Calculated properties

When PbTe (Fm-3m) is measured, the refractive index is 5.63 (long-wavelength electronic limit) and the electronic permittivity is 33 (300 K). When PbTe (Cm, no. 8) is calculated with r2SCAN+rVV10 shifted to the HSE06 gap, the refractive index at long wavelengths is 3.86, the electronic permittivity is 14.9, the refractive index at 589 nm is 5.66, the birefringence at long wavelengths is 0.364, the birefringence at 589 nm is 0.414 and the onset of direct absorption at 1 per μm is 1.47 eV.